First-principles data

| formula | symmetry | system | functional | remark | result |
|---|---|---|---|---|---|
| amorphous In-Zn-O with In:Zn = 1:5 | - | O atom (bonded to 2 In and 2 Zn; 3.66 Å from the defect) at an O vacancy (charge +2; the missing O was bonded to 1 In and 3 Zn; nearest metals Zn at 2.2 Å, In at 2.3 Å, Zn at 2.3 Å, Zn at 2.5 Å and Zn at 3.3 Å) | HSE06 on r2SCAN geometries | such values missed their lab check; a learned potential made the glass | NQCC C_Q for ¹⁷O 3.07 MHz |
| cobalt monosilicide | P2₁3, #198 | point defect Bᵢ, B incorporated from B₂H₆ with loss of H₂, at its preferred site coordinated to 3 Si and 4 Co | r2SCAN+rVV10 on rescaled r2SCAN geometries | not checked against measurements | E_sol (no ZPE) 3.01 eV; impurity solution energy after r2SCAN zero-point correction 2.70 eV |
| α-cristobalite SiO₂(101) slab with single (Q3) silanols at a coverage of 4.9 nm⁻² | - | W atom (in C10H24N3O3W; bonded to 3 N, and to O of the surface) of the adsorbed product of the step O-W(NtBu)2(NMe2)* + O3 → O-W(NtBu)2(NMeCH2-OOOH)* (earlier: W(NtBu)2(NMe2)2 binds at O-H and loses NMe2 as HNMe2), coverage = 0.61/nm2 | HSE06 ΔSCF on r2SCAN+rVV10 geometries | its lab check passed, but had no case like this; its calibration, in a metal, may not carry over; the product may have lower forms; less sure for a transition metal in a compound | W 4f7/2 binding energy (referenced to the vacuum level of the adsorbate-free surface, calibrated to one measured line) 39.51 eV |
| vitreous LaAlO₃ | - | one Ar atom, site of lowest insertion energy in one supercell, nearest atom of the unperturbed glass 2.21 Å from its center, tightest contact Ar–O 2.76 Å, thermal motion neglected | r2SCAN+rVV10 | a learned potential made the glass; bonds of the glass change | argon partial charge from Bader analysis -0.04 e; greatest distance moved by any atom of the glass 0.98 Å; host strain energy 0.53 eV; residual strain energy E_strain after removing the gas 0.04 eV |
| aqueous half-reaction [Ti(NH3)(H2O)6]⁴⁺ + e⁻ ⇌ [Ti(NH3)(H2O)5]³⁺ + H2O | - | - | PBE0-D3(BJ)/SMD//B3LYP-D4 with 12 explicit outer waters | the method's mean absolute error on like measurements is 0.19 V | standard electrode potential vs SHE 1.21 V |
| O vacancy in amorphous In–Ga–O with a cation ratio In:Ga of 1:1 | - | 180-atom supercell, sample 7 | HISS + transition-state theory with r2SCAN prefactors | a learned potential made the glass; not checked against measurements; corrected for the glass's own relaxation | log10 D (cm²/s) at 100 °C, q = +2 -24.5; log10 D (cm²/s) at 200 °C, q = +2 -20.0; log10 D (cm²/s) at 300 °C, q = +2 -17.0; log10 D (cm²/s) at 400 °C, q = +2 -15.0 |
| silver | Fm3̄m, #225 | point defect Ir_Ag | optB86b-vdW on r2SCAN geometries | not checked against measurements | solution energy of Ir relative to bulk Ir 1.25 eV |
| gaseous butane | - | C atom (bonded to 2 H and 2 C; one of 2 alike), isolated-molecule calculation | all-electron r2SCAN ΔSCF on r2SCAN+rVV10 geometries | - | carbon 1s core-electron binding energy shift (ΔCEBE) from C bonded to 4 H in gaseous CH₄ -0.36 eV |